According to DFT-PBEsol, a neutral Pd-on-Si antisite in BaPdSnSi2 [I4mm] (25-atom cell, from the pure elements) has an energy of formation of 0.15 eV.